{"formula": "SiSe2", "sg": "Ibam", "case": "Sn substituting for Si, 25% Sn", "xc": "HSE06+D3", "cell parameter a [Å]": 5.940, "b-axis length [Å]": 10.46, "c-axis length [Å]": 6.061, "average distance from the dopant site to its 4 nearest neighbors [Å]": 2.508, "per-atom volume change ΔV/V0 [%]": 4.808}